When CuAgEuGe₂ (F222, orthorhombic) is calculated with HSE06, the mean density of states in a window of roughly ±0.4 eV centred on E_F is 0.302 states/eV per atom, the spin polarisation of the electronic states near the Fermi level is 8.04 % and the maximum local spin moment is 6.938 μ_B.
We ran rev-vdW-DF2 on TiGeTe6 (C2/m) (remark: doubtful: it includes the strain energy of another functional's geometry) and found that its formation energy per atom is -0.28 eV per atom.
When As substituting for O (site 1 of 3) in brownmillerite-type dicalcium aluminate (10% As) is calculated with HSE06, the unit-cell parameter a is 15.74 Å, the unit-cell parameter b is 5.232 Å, the c is 5.244 Å, the average of the 2 shortest interatomic distances from the doping site is 2.525 Å and the ΔV_atom/V_atom is 6.335 %.
When PbCa₄Te₅ (I4/mmm, tetragonal) is calculated with PBEsol, the elastic modulus C13 is 12.48 GPa, the elastic modulus C33 is 99.01 GPa, the elastic modulus C44 is 16.17 GPa, the ν (Hill average) is 0.251, the longitudinal sound velocity v_l (polycrystalline) is 3.768 km s⁻¹ and the aggregate shear-wave velocity V_S is 2.174 km s⁻¹.
We ran optB88-vdW on W substituting for Ti (site 2 of 3) in Ti3TaGa2N2 (P3m1) (1 in 12) (remark: doubtful: it includes the strain energy of another functional's geometry) and found that its substitution energy E_sub is 2.26 eV.
We ran r²SCAN on Pt₃Sr₄P (Pmm2, orthorhombic) and found that its unit-cell parameter a is 4.412 Å, its unit-cell parameter b is 4.424 Å and its c is 10.99 Å.
When a neutral Se vacancy in PdK₂Se₂ (Immm, orthorhombic) (35-atom cell, from the pure elements) is calculated with PBEsol (remark: doubtful: it relaxed to a cell whose proportions differ from the given one's by over 8%), the E_f is 2.41 eV.
When the Sc₅Sb₄Te(001) surface (I4/m, tetragonal) (5.8 Å film) is calculated with HSE06, the calculated band gap is 0.00 eV.